Crystal	Space group	System	Functional	Remark	Result
rhombohedral Hf₃ON	R3m	-	GGA-PBEsol	-	density of states within about 0.2 eV of the Fermi level 0.371 states/eV per atom; shear modulus (Hill average) 102.2 GPa; Young's modulus (Hill average) 263.6 GPa; elastic constant C11 356.4 GPa; elastic constant C12 133.4 GPa; elastic constant C13 142.4 GPa
tetragonal LuCoIrGe₂	I-4m2	biaxial ε_∥ = +0.75%, (001) plane	r2SCAN meta-GGA	-	density of states within about 0.2 eV of the Fermi level 0.379 states/eV per atom; energy relative to the unstrained cell 1.597 meV/atom; mean in-plane stress, positive in tension 2.007 GPa
tetragonal Al₃Zr	P4/mmm	-	HSE06 hybrid DFT	-	density of states within about 0.2 eV of the Fermi level 0.559 states/eV per atom; mean Fermi velocity 5.816 10⁵ m/s
orthorhombic AuCu₂Zn	Pmmm	-	HSE06 hybrid DFT	doubtful: the k-mesh, or the interpolation on it, may be too coarse	density of states within about 0.2 eV of the Fermi level 0.222 states/eV per atom; mean Fermi velocity 12.20 10⁵ m/s
cubic MoNb	Fd-3m	-	GGA-PBEsol	doubtful	density of states within about 0.2 eV of the Fermi level 0.671 states/eV per atom; mean Fermi velocity 7.191 10⁵ m/s
rhombohedral Ru₂NiCu	R-3m	-	HSE06 hybrid DFT	-	density of states within about 0.2 eV of the Fermi level 0.792 states/eV per atom; mean Fermi velocity 4.798 10⁵ m/s
AlTi	Cmme	-	r2SCAN meta-GGA	-	density of states within about 0.2 eV of the Fermi level 0.912 states/eV per atom; mean Fermi velocity 2.592 10⁵ m/s; Drude plasma energy (mean over directions) 4.322 eV; resistivity times mean free path, ρλ (mean over directions) 10.93 10⁻¹⁶ Ω m²
TaSi	P213	-	HSE06 hybrid DFT	-	density of states within about 0.2 eV of the Fermi level 0.259 states/eV per atom
tetragonal WZnAl₂	I-4m2	biaxial ε_∥ = +2%, (001) plane	WC+SOC	-	density of states within about 0.2 eV of the Fermi level 0.135 states/eV per atom
orthorhombic Sc₃Bi₂Se	Immm	-	DFT-LDA	-	density of states within about 0.2 eV of the Fermi level 0.415 states/eV per atom
orthorhombic GaB₄As₄Sb	Imm2	at the lattice parameters of GaB₄P₄Sb	optB88-vdW	-	density of states within about 0.2 eV of the Fermi level 0.018 states/eV per atom
L11 PtCu	-	(11-20) in-plane biaxial strain of +4.5%, no out-of-plane cell relaxation	HSE03	-	density of states within about 0.2 eV of the Fermi level 0.350 states/eV per atom; mean Fermi velocity 9.592 10⁵ m/s; energy relative to the unstrained cell 69.02 meV/atom; mean in-plane stress, positive in tension 15.78 GPa
Mg2Os2P	P4/mbm	-	vdW-DF-cx	-	density of states within about 0.2 eV of the Fermi level 0.255 states/eV per atom
tetragonal MgTi₂Mo	P4/mmm	-	N12	-	density of states within about 0.2 eV of the Fermi level 1.121 states/eV per atom; mean Fermi velocity 2.482 10⁵ m/s; elastic constant C11 200.3 GPa; elastic constant C12 90.98 GPa; elastic constant C13 67.46 GPa; elastic constant C33 91.87 GPa
orthorhombic Zr₃Al	Pmmn	-	r2SCAN+D3(BJ)	doubtful: the average over energy may be far from the value at the Fermi level itself, and can even change the other way	density of states within about 0.2 eV of the Fermi level 0.808 states/eV per atom
orthorhombic Ga₃SeP₂	Immm	-	r2SCAN meta-GGA	-	density of states within about 0.2 eV of the Fermi level 0.218 states/eV per atom; shear modulus (Hill average) 56.72 GPa; Young's modulus (Hill average) 140.8 GPa; Poisson's ratio (Hill average) 0.241; longitudinal speed of sound in a polycrystal 5.522 km/s; transverse speed of sound in a polycrystal 3.224 km/s
tetragonal TiNbCoSi₂	I-4m2	at a pressure of 7.5 GPa	r2SCAN meta-GGA	-	density of states within about 0.2 eV of the Fermi level 0.623 states/eV per atom; spin polarisation near the Fermi level 20.77 %; largest spin moment on one atom 1.466 μB
hexagonal Ru₃Rh	P6₃/mmc	-	OFR2	-	density of states within about 0.2 eV of the Fermi level 0.884 states/eV per atom
hexagonal TaNi₅	P-62m	-	vdW-DF-cx	-	density of states within about 0.2 eV of the Fermi level 0.785 states/eV per atom
trigonal MgIr₂ZnGa₂	P-3m1	-	HSE06 hybrid DFT	-	density of states within about 0.2 eV of the Fermi level 0.296 states/eV per atom; shear modulus (Hill average) 40.50 GPa; Young's modulus (Hill average) 111.8 GPa; elastic constant C11 267.4 GPa; elastic constant C12 129.7 GPa; elastic constant C13 95.72 GPa
orthorhombic Ir₃Au	Cmmm	at the lattice parameters of Pt₃Au	optB88-vdW	-	density of states within about 0.2 eV of the Fermi level 1.718 states/eV per atom
cubic TiTaW₂	F-43m	-	BEEF-vdW	-	density of states within about 0.2 eV of the Fermi level 1.157 states/eV per atom; mean Fermi velocity 5.104 10⁵ m/s; shear modulus (Hill average) 78.75 GPa; Young's modulus (Hill average) 211.2 GPa; elastic constant C11 322.2 GPa; elastic constant C12 171.6 GPa
tetragonal Ti₄N₅	I4/m	-	HSE06 hybrid DFT	-	density of states within about 0.2 eV of the Fermi level 0.173 states/eV per atom
orthorhombic ZrMo₃CN₃	Amm2	-	GGA-PBEsol	-	density of states within about 0.2 eV of the Fermi level 0.519 states/eV per atom; shear modulus (Hill average) 106.7 GPa; Young's modulus (Hill average) 286.7 GPa; Poisson's ratio (Hill average) 0.344; longitudinal speed of sound in a polycrystal 7.211 km/s; transverse speed of sound in a polycrystal 3.519 km/s
hexagonal WHfS₄	P-6m2	-	HSE06+D3(BJ)	-	density of states within about 0.2 eV of the Fermi level 0.152 states/eV per atom
tetragonal LaSc₂In₃	P4/mmm	-	vdW-DF3-opt1	-	density of states within about 0.2 eV of the Fermi level 0.641 states/eV per atom; shear modulus (Hill average) 26.29 GPa; Young's modulus (Hill average) 69.61 GPa; elastic constant C11 73.70 GPa; elastic constant C12 61.98 GPa; elastic constant C13 58.42 GPa
hexagonal NbIrCo	P6₃/mmc	at a pressure of 12 GPa	TM	-	density of states within about 0.2 eV of the Fermi level 0.731 states/eV per atom
orthorhombic CuPtAl₂	Cmmm	at the lattice parameters of IrPtAl₂	r2SCAN meta-GGA	-	density of states within about 0.2 eV of the Fermi level 0.255 states/eV per atom; mean Fermi velocity 8.716 10⁵ m/s; Drude plasma energy (mean over directions) 6.763 eV; resistivity times mean free path, ρλ (mean over directions) 11.12 10⁻¹⁶ Ω m²
CrB-type YSi	-	uniaxial strain ∥ [100]: +1.6%, transverse dimensions constant	GGA-PBEsol	-	density of states within about 0.2 eV of the Fermi level 0.524 states/eV per atom; mean Fermi velocity 4.379 10⁵ m/s; energy relative to the unstrained cell 2.828 meV/atom; uniaxial stress, positive in tension 2.682 GPa
Mo4AlSiN2	P-6m2	on the lattice of Ti4AlSiN2	r2SCAN+rVV10	-	density of states within about 0.2 eV of the Fermi level 0.937 states/eV per atom
rhombohedral BaAu₂In	R-3m	-	r2SCAN meta-GGA	-	density of states within about 0.2 eV of the Fermi level 0.502 states/eV per atom; mean Fermi velocity 6.789 10⁵ m/s; Drude plasma energy (mean over directions) 5.361 eV; Drude plasma energy (in the basal plane) 6.324 eV; resistivity times mean free path, ρλ (mean over directions) 15.17 10⁻¹⁶ Ω m²; resistivity times mean free path, ρλ (in the basal plane) 11.34 10⁻¹⁶ Ω m²
tetragonal Y₂N	I4₁/amd	-	GGA-PBEsol	-	density of states within about 0.2 eV of the Fermi level 0.961 states/eV per atom